Computed values

Mo2NbNi [Fm-3m, cubic] was studied in DFT-r2SCAN, where its Poisson's ratio (Hill average) equals 0.402.